First-principles data

| crystal | space group | system | functional | remark | γ_surf [J/m2] |
|---|---|---|---|---|---|
| Mg29In2Te32 | P-42m | (101) surface | r2SCAN+rVV10 | may be polar | 0.5 |
| orthorhombic Ti3BO (201) | #62 | - | r2SCAN meta-GGA | - | 2.5 |
| rhombohedral CsSc3Te4 (10-14) | #166 | - | r2SCAN meta-GGA | - | 0.4 |
| Hf2TiO6 | Pbca | (110) surface | r2SCAN meta-GGA | - | 1.6 |
| trigonal Nb5WOs2 (10-10) | #152 | - | r2SCAN meta-GGA | - | 3.1 |
| Ti3Ga2B4 | P-6m2 | (0001) surface | r2SCAN meta-GGA | - | 0.9 |
| tetragonal CoCuBe2 (100) | #123 | - | r2SCAN meta-GGA | - | 2.5 |
| tetragonal BeAl2SnN4 (001) | #121 | - | r2SCAN meta-GGA | may be polar | 2.7 |